According to SOGGA, the (110) surface of tetragonal intermetallic Ti₂Ni₂AlBi (No. 122) (4.1 Å thick film) has a γ<sub>surf</sub> of 1.85 J/m2.
According to DFT (r2SCAN), orthorhombic intermetallic AuCu<sub>3</sub>(110) surface (Pmmm) (t<sub>film</sub> = 6.4 Å) has a γ<sub>surf</sub> of 1.28 J/m2.
At the mBEEF level, a neutral Ni self-interstitial (Ni<sub>i</sub>) in trigonal potassium nickel rhodium chloride (KNiRhCl<sub>6</sub>) (P312) (27-atom supercell) shows a total spin moment m<sub>s</sub> of the cell of 6 Bohr magnetons and a largest atomic spin magnetic moment of 1.548 Bohr magnetons.
According to DFT (PBEsol), ScHf5C6 (C2/m) has a Debye temperature derived from elastic moduli of 550.2 K.
According to hybrid DFT (HSE06), monoclinic intermetallic Ba<sub>5</sub>Mg(110) surface (C2/m) (t<sub>film</sub> = 8.3 Å) has an electron work function of 2.34 eV.
According to DFT (r2SCAN), orthorhombic intermetallic Mn<sub>5</sub>Fe<sub>2</sub>Ni<sub>3</sub>(110) surface (Cmmm) (t<sub>film</sub> = 6.9 Å) (remark: doubtful: this method may have relaxed the cell to another structure than the given one) has a magnetic moment of 2.70 μ_B/atom.
At the r²SCAN+D3(BJ)-ATM level, a 2D slab of rhombohedral platinum palladium selenide (Pt<sub>3</sub>PdSe<sub>8</sub>) (R-3m) (1L) shows an electron affinity (EA) of 4.83 eV.
At the DD-RSH-CAM level, rhombohedral lutetium scandium aluminum oxide (Lu<sub>2</sub>ScAlO<sub>6</sub>) (R3) shows a theoretical max. energy gap near E<sub>F</sub> of 7.396 eV and a theoretical energy gap between occupied and unoccupied states of 7.396 eV.
At the DFT (PBEsol) level, BaMgAuSi2 (F222) (remark: doubtful: it relaxed to a cell whose proportions differ from the given one's by over 8%) shows a mean atomic volume of 21.4 A^3/atom.
At the hybrid DFT (HSE06) level, an Ag substitutional on Cu (Ag<sub>Cu</sub>) (site 2 of 2) in monoclinic Cu<sub>2</sub>ZnSiS<sub>4</sub> (copper zinc silicon sulfide) (Pc) (site fraction 1/8) shows a substitution energy E<sub>sub</sub> of 0.55 eV.
According to DFT (r2SCAN), triclinic BaAs<sub>2</sub>Te<sub>2</sub>Se<sub>6</sub> (P-1) has a theoretical max. energy gap near E<sub>F</sub> of 0.823 eV and a theoretical energy gap between occupied and unoccupied states of 0.823 eV.
At the HSE06+D3(BJ) level, neutral Se on the Ga site (Se<sub>Ga</sub>) (next to 1 Al and 3 Te) in trigonal GaAlTeSe (P3m1) (48-atom supercell) (remark: doubtful: the moment doesn't fit the electron count, so bands are partly filled on this k-mesh) shows a theoretical max. energy gap near E<sub>F</sub> of 0.678 eV, a theoretical energy gap between occupied and unoccupied states of 0.000 eV, a total spin moment m<sub>s</sub> of the cell of 0.500 Bohr magnetons and a largest atomic spin magnetic moment of 0.238 Bohr magnetons.
At the DFT (r2SCAN) level, the (10-10) surface of hexagonal calcium zinc aluminum germanide (Ca<sub>3</sub>ZnAl<sub>3</sub>Ge<sub>2</sub>) (P-62m) (t<sub>film</sub> = 6.0 Å) shows an average nearest-neighbor distance of 2.806 Å, a film thickness (nucleus to nucleus) of 5.316 Å and a minimum interatomic distance of 2.688 Å.
At the PET-MAD-S 1.6 (machine-learned potential) level, the (100) surface of monoclinic K<sub>2</sub>CN<sub>2</sub> (potassium carbodiimide) (C2/m) (t<sub>film</sub> = 5.4 Å) shows a γ<sub>surf</sub> of 0.23 J/m2.
According to SCAN, the neutral Bi vacancy (V<sub>Bi</sub>) in tetragonal barium bismuth arsenide (Ba<sub>5</sub>BiAs<sub>2</sub>) (I4/mcm) (relative to the pure elements, supercell of 32 atoms) (remark: doubtful: it includes the strain energy of another functional's geometry) has a formation enthalpy of 3.49 eV.
At the hybrid DFT (HSE06) level, monoclinic Cs<sub>2</sub>TiF<sub>4</sub>Cl<sub>2</sub>(010) surface (C2/m) (t<sub>film</sub> = 6.9 Å) shows an electron affinity (EA) of 2.98 eV.
According to DFT (PBEsol), a Ni substitutional on Co (Ni<sub>Co</sub>) (next to 2 B) in cubic cobalt gallium boride (Co<sub>21</sub>Ga<sub>2</sub>B<sub>6</sub>) (Fm-3m) (site fraction 1/21) has a density of states N(E) averaged over approximately E<sub>F</sub> ± 0.4 eV of 1.161 states/eV per atom, an electron spin polarization in an energy window around E<sub>F</sub> of -38.54 %, a total spin moment m<sub>s</sub> of the cell of 18.69 Bohr magnetons and a largest atomic spin magnetic moment of 1.568 Bohr magnetons.
According to PBEsol+D3(BJ), the neutral Si vacancy (V<sub>Si</sub>) in stishovite (silicon dioxide) (P4<sub>2</sub>/mnm) (24-atom supercell) (remark: doubtful: the moment doesn't fit the electron count, so bands are partly filled on this k-mesh) has a total spin moment m<sub>s</sub> of the cell of 3.108 Bohr magnetons and a largest atomic spin magnetic moment of 0.450 Bohr magnetons.
According to DFT (r2SCAN), orthorhombic intermetallic CsKMgPb (Ama2) has a theoretical max. energy gap near E<sub>F</sub> of 0.220 eV and a theoretical energy gap between occupied and unoccupied states of 0.220 eV.
At the DFT (PBEsol) level, the (100) surface of tetragonal silver copper aluminum sulfide (AgCuAl<sub>2</sub>S<sub>4</sub>) (I-42m) (t<sub>film</sub> = 5.3 Å) shows a valence band maximum below the vacuum level of 5.90 eV.
According to DD-RSH-CAM, rhombohedral Cs<sub>3</sub>Ag<sub>3</sub>AsP (R3m) has a theoretical VBM–CBM gap of 2.40 eV.
According to HSE12s+SOC, a N substitutional on O (N<sub>O</sub>) in a sheet of OsTlOCl<sub>4</sub> (site fraction 1/4) has a density of states N(E) averaged over approximately E<sub>F</sub> ± 0.4 eV of 0.155 states/eV per atom.
According to DFT (r2SCAN), tetragonal intermetallic Ti<sub>2</sub>Pd<sub>9</sub>Al (P4/mmm) has a lattice constant a of 3.889 Å and a c of 11.64 Å.
According to PET-OMAD-S (machine-learned potential), tetragonal La<sub>2</sub>AsSe (I4<sub>1</sub>/amd) has a Hill shear modulus of 19.40 GPa, a modulus of elasticity (Hill average) of 53.61 GPa, a C<sub>11</sub> of 164.2 GPa, a C<sub>12</sub> of 29.81 GPa, a C<sub>13</sub> of 31.48 GPa and a C<sub>33</sub> of 165.7 GPa.